First-principles data

N on C's site with added H near the interface of nitrided SiO2 on the polar faces of 4H-SiC, interface 1 of nitrided SiO2 on Si-face 4H-SiC (0001), 3.8 Å into the 4H-SiC / DFT-HSE06 (remark: one site in one model; its depth differs with its charge; not checked against measurements) / energy gain on capture of a free H atom (positive if bound) without change of the charge state +1: -0.33 eV / H binding energy Eb (vs. free atom, positive = bound, EF at the 4H-SiC VBM): 1.82 eV
N on As's site with added H near the interface of Al2O3 on As-terminated In0.5Ga0.5As(001), 3.8 Å into the In0.5Ga0.5As from interface 1, the upper As-terminated (001) face of In0.5Ga0.5As against Al2O3 / DFT-r2SCAN (remark: one site in one model; not checked against measurements) / energy gain on capture of a free H atom (positive if bound) without change of the charge state 0: 2.55 eV / binding energy with respect to free atomic hydrogen (positive if favorable) for a Fermi level at the In0.5Ga0.5As valence band edge: 3.00 eV / BE w.r.t. free H atom (positive = bound, midgap EF in In0.5Ga0.5As): 2.91 eV / H binding energy relative to the gas-phase atom (positive when bound, electron chemical potential at the In0.5Ga0.5As CBM): 2.81 eV
N_O-H complex near the a-SiO2/a-InGaZnO4 interface, a-InGaZnO4 side of interface 1, d = 6.5 Å / DFT-r2SCAN (remark: one site in one model; includes a wider rearrangement of the stack; an unsure charge correction; the passivant doesn't stay bonded at the defect; not checked against measurements) / energy gain on capture of a free H atom (positive if bound) without change of the charge state +5: 3.92 eV / energy gain on capture of a free H atom (positive if bound) without change of the charge state +4: 2.67 eV / energy gain on capture of a free H atom (positive if bound) without change of the charge state +3: 3.57 eV / binding energy of H relative to a free H atom (positive if bound), Fermi level at the VBM of amorphous InGaZnO4: 4.96 eV / binding energy with respect to atomic H (positive = exothermic binding) at EF = EV + Eg/2 of amorphous InGaZnO4: 4.20 eV
O on N's site with added H near the interface of pseudomorphic Al0.25Ga0.75N on GaN(0001), 3.4 Å into the Al0.25Ga0.75N from interface 1, the Ga face, (0001), of GaN against Al0.25Ga0.75N / HISS (remark: one site in one model; not checked against measurements) / energy gain on capture of a free H atom (positive if bound) without change of the charge state +1: -0.61 eV / H binding energy relative to the gas-phase atom (positive when bound, electron chemical potential at the GaN CBM): 1.47 eV
H-decorated O vacancy near the interface of amorphous La2O3 on amorphous HfO2, a-HfO2 side of interface 1, d = 0.5 Å / DFT-HSE06 (remark: one site in one model; a lower structure may be missing; the passivant doesn't stay bonded at the defect; includes a wider rearrangement of the stack; not checked against measurements) / energy gain on capture of a free H atom (positive if bound) without change of the charge state +2: 1.55 eV / binding energy of H relative to a free H atom (positive if bound), Fermi level at the VBM of amorphous La2O3: 5.31 eV / binding energy with respect to atomic H (positive = exothermic binding) at EF = EV + Eg/2 of amorphous La2O3: 2.95 eV
SiO2 layer on Si(001), Si dangling bond (backed by three Si, a centre of the Pb family) with added H near the interface, Si side of interface 1, d = 1.0 Å / DFT-r2SCAN (remark: one site in one model; a lower structure may be missing; the same calculation in HSE06 missed its lab check) / energy gain on capture of a free H atom (positive if bound) without change of the charge state 0: 3.50 eV / dissociation energy to release a free H atom with the Fermi level at the VBM of Si (positive if bound): 3.50 eV / Eb vs. free H atom (EF at Si midgap, positive if bound): 3.50 eV / binding energy Eb with respect to a free H atom (EF at the Si CBM, Eb > 0 if bound): 3.27 eV
H at an O vacancy near the interface of a Hf0.5Zr0.5O2/SiO2 stack on Si(001), 0.1 Angstrom into the amorphous Hf0.5Zr0.5O2 layer from interface 2, the first SiO2–Hf0.5Zr0.5O2 interface / DFT-r2SCAN (remark: one site in one model; the defect moves or rebonds away from this site; includes a wider rearrangement of the stack; a lower structure may be missing; the passivant doesn't stay bonded at the defect; its depth differs with its charge; not checked against measurements) / dissociation energy to release a free H atom with the Fermi level at the VBM of Si (positive if bound): 2.02 eV
H-decorated In vacancy near the interface of amorphous HfO2 on amorphous In2O3, a-In2O3 side of interface 1, d = 0.8 Å / DFT-HSE06 (remark: one site in one model; the carrier is trapped on other atoms nearby; not checked against measurements) / energy gain on capture of a free H atom (positive if bound) without change of the charge state 0: 4.88 eV
oxygen-vacancy–hydrogen complex near the interface of o-Hf0.5Zr0.5O2(100) grown on a-SiO2, in orthorhombic Hf0.5Zr0.5O2, 3.0 Å from interface 1 / DFT-HSE06 (remark: one site in one model; includes a wider rearrangement of the stack; not checked against measurements) / energy gain on capture of a free H atom (positive if bound) without change of the charge state -1: 2.82 eV / binding energy (positive if bound) relative to a free H atom (Fermi level at the CBM of orthorhombic Hf0.5Zr0.5O2): 2.42 eV
an O vacancy with added H near the interface of Al-doped HfO2/SiO2 on Si(001), 0.5 Å into the amorphous SiO2 from interface 2, the first interface of SiO2 with HfO2 / HISS (remark: one site in one model; the passivant doesn't stay bonded at the defect; not checked against measurements) / binding energy Eb with respect to a free H atom (EF at the Si CBM, Eb > 0 if bound): 2.59 eV
N_O-H complex near the a-HfO2/a-In3GaZn2O8 interface, a-In3GaZn2O8 side of interface 1, d = 6.4 Å / HISS (remark: one site in one model; includes a wider rearrangement of the stack; its depth differs with its charge; the passivant doesn't stay bonded at the defect; not checked against measurements) / energy gain on capture of a free H atom (positive if bound) without change of the charge state +5: 3.55 eV / energy gain on capture of a free H atom (positive if bound) without change of the charge state +4: 4.13 eV / binding energy of H relative to a free H atom (positive if bound), Fermi level at the VBM of amorphous In3GaZn2O8: 4.95 eV / binding energy with respect to atomic H (positive = exothermic binding) at EF = EV + Eg/2 of amorphous In3GaZn2O8: 4.13 eV
H-decorated O vacancy near the interface of amorphous La2O3 on amorphous SiO2, a-La2O3 side of interface 1, d = 3.1 Å / HISS (remark: one site in one model; a lower structure may be missing; the passivant doesn't stay bonded at the defect; includes a wider rearrangement of the stack; its depth differs with its charge; not checked against measurements) / energy gain on capture of a free H atom (positive if bound) without change of the charge state +2: 1.87 eV
O vacancy with added H near the interface of amorphous Al2O3 on ZnO(11-20), z = 0.5 Å into ZnO, with z = 0 at interface 1 / DFT-HSE06 (remark: one site in one model; the passivant doesn't stay bonded at the defect; its depth differs with its charge; not checked against measurements) / binding energy with respect to free atomic hydrogen (positive if favorable) for a Fermi level at the ZnO valence band edge: 5.15 eV / BE w.r.t. free H atom (positive = bound, midgap EF in ZnO): 3.89 eV
V_P-H complex near the interface of coherently strained In0.5Ga0.5As on InP(001), z = 2.3 Å into InP, with z = 0 at interface 1 / DFT-HSE06 (remark: one site in one model; not checked against measurements) / energy gain on capture of a free H atom (positive if bound) without change of the charge state +2: 2.84 eV / energy gain on capture of a free H atom (positive if bound) without change of the charge state +1: 1.84 eV / energy gain on capture of a free H atom (positive if bound) without change of the charge state 0: 2.49 eV / energy gain on capture of a free H atom (positive if bound) without change of the charge state -1: 2.00 eV / binding energy with respect to free atomic hydrogen (positive if favorable) for a Fermi level at the In0.5Ga0.5As valence band edge: 2.36 eV / BE w.r.t. free H atom (positive = bound, midgap EF in In0.5Ga0.5As): 2.11 eV
C on Ga's site with added H near the interface of Al2O3 on GaN(0001), 3.3 Å into the GaN from interface 1, the Ga face, (0001), of GaN against Al2O3 / DFT-HSE06 (remark: one site in one model; includes a wider rearrangement of the stack; an unsure charge correction; the passivant doesn't stay bonded at the defect; not checked against measurements) / energy gain on capture of a free H atom (positive if bound) without change of the charge state +5: 2.95 eV / energy gain on capture of a free H atom (positive if bound) without change of the charge state +4: 3.06 eV / energy gain on capture of a free H atom (positive if bound) without change of the charge state +3: 1.93 eV / binding energy with respect to free atomic hydrogen (positive if favorable) for a Fermi level at the GaN valence band edge: 3.06 eV
Sn_Zn-H complex near the a-Al2O3/a-InGaZn4O7 interface, a-InGaZn4O7 side of interface 1, d = 2.3 Å / DFT-HSE06 (remark: one site in one model; its depth differs with its charge; not checked against measurements) / binding energy of H relative to a free H atom (positive if bound), Fermi level at the VBM of amorphous InGaZn4O7: 4.69 eV / binding energy with respect to atomic H (positive = exothermic binding) at EF = EV + Eg/2 of amorphous InGaZn4O7: 3.45 eV / binding energy Eb referenced to an isolated H atom, positive for a bound state, for the Fermi level at the conduction band minimum of amorphous InGaZn4O7: 2.22 eV
nitrogen substituting for silicon with added hydrogen close to the interface between HfO2 and Si(001), 8.2 Å deep in Si, interface 2, bottom Si(001)/HfO2 interface / DFT-r2SCAN (remark: one site in one model; not checked against measurements) / energy gain on capture of a free H atom (positive if bound) without change of the charge state +1: 2.34 eV
O dangling bond (backed by one Si) with added H near the interface of amorphous SiO2 on monolayer MoS2, a-SiO2 side of interface 2, d = 0.8 Å / HISS (remark: one site in one model; includes a wider rearrangement of the stack; a lower structure may be missing; the same calculation in HSE06 missed its lab check) / energy gain on capture of a free H atom (positive if bound) without change of the charge state 0: 5.37 eV / binding energy relative to a free H atom, positive if bound, Fermi level at the valence-band top of 1L MoS2: 4.21 eV
N_O-H complex near the a-Al2O3/a-InGaZnO4 interface, a-InGaZnO4 side of interface 2, d = 2.7 Å / DFT-HSE06 (remark: one site in one model; a nearby site is lower; a lower state of another sort isn't counted; includes a wider rearrangement of the stack; an unsure charge correction; the passivant doesn't stay bonded at the defect; its depth differs with its charge; not checked against measurements) / energy gain on capture of a free H atom (positive if bound) without change of the charge state +3: 4.30 eV
nitrogen dangling bond with two Ga neighbours and one Al neighbour plus an added H atom, near the interface of Si3N4 grown on the polar faces of Al0.25Ga0.75N, N-face Al0.25Ga0.75N(000-1)/Si3N4, interface no. 2, 1.0 Å on the Al0.25Ga0.75N side / DFT-HSE06 (remark: one site in one model; the defect moves or rebonds away from this site; a lower structure may be missing; not checked against measurements) / BE w.r.t. free H atom (positive = bound, midgap EF in Al0.25Ga0.75N): 3.45 eV / H binding energy relative to the gas-phase atom (positive when bound, electron chemical potential at the Al0.25Ga0.75N CBM): 1.59 eV
H-decorated O vacancy near the interface of amorphous ZrO2 on amorphous SiO2, a-ZrO2 side of interface 1, d = 1.2 Å / DFT-r2SCAN (remark: one site in one model; not checked against measurements) / energy gain on capture of a free H atom (positive if bound) without change of the charge state +1: 3.51 eV / binding energy Eb referenced to an isolated H atom, positive for a bound state, for the Fermi level at the conduction band minimum of amorphous ZrO2: 2.55 eV
near-interfacial N-on-O defect (H added) in Al2O3 (amorphous) on In2O3(001) (bixbyite), located in bixbyite-type In2O3 at a distance of 2.5 Å from interface 1 / DFT-r2SCAN (remark: one site in one model; includes a wider rearrangement of the stack; an unsure charge correction; the passivant doesn't stay bonded at the defect; its depth differs with its charge; not checked against measurements) / energy gain on capture of a free H atom (positive if bound) without change of the charge state +5: 4.28 eV / energy gain on capture of a free H atom (positive if bound) without change of the charge state +4: 3.18 eV / Eb vs. free H atom (EF = Ev + Eg/2 in bixbyite In2O3, > 0 if bound): 3.79 eV
N on O's site with added H near the interface of amorphous Al2O3 on amorphous In3GaZn2O8, 6.9 Å into the amorphous In3GaZn2O8 from interface 1 / DFT-r2SCAN (remark: one site in one model; not checked against measurements) / energy gain on capture of a free H atom (positive if bound) without change of the charge state 0: 4.80 eV / binding energy Eb referenced to an isolated H atom, positive for a bound state, for the Fermi level at the conduction band minimum of amorphous In3GaZn2O8: 3.99 eV
O vacancy with added H near the amorphous HfO2/amorphous SiO2 interface (model 2), a-HfO2 side of interface 1, d = 0.3 Å / HISS (remark: one site in one model; not checked against measurements) / energy gain on capture of a free H atom (positive if bound) without change of the charge state +1: 4.08 eV / energy gain on capture of a free H atom (positive if bound) without change of the charge state 0: 1.76 eV / binding energy Eb referenced to an isolated H atom, positive for a bound state, for the Fermi level at the conduction band minimum of amorphous HfO2: 3.63 eV